Computed values

orthorhombic Ba2ZnSe3 (Pnma), (0 0 1) face, Ba-terminated, with Se beneath, from the bulk band edges
functional: HSE
EA: 1.94 eV